- surface-hydroxylated m-HfO2(-111) (2.3 OH_t and 2.3 OH_br per nm²), surface O atom (bonded to H and Hf, and to Hf of the adsorbate; donating an H bond to O; 0.3 Å above the adsorbate-free surface's top heavy atom) beside intact adsorbed Hf(OMe)4, adsorbed at an areal density of 0.76/nm²: r2SCAN+rVV10 (remark: a bond of the surface opens) O-H bond distance 0.97 Å, O-Hf bond distance 2.21 Å, oxygen–hafnium bond distance to the adsorbate 2.06 Å, H···O distance of the donated hydrogen bond 2.08 Å
- gas-phase reaction AuMe3(PMe3) → AuMe3 + PMe3: CCSD(T)//PBE0-D3(BJ) bond dissociation enthalpy at 298 K 173.2 kJ/mol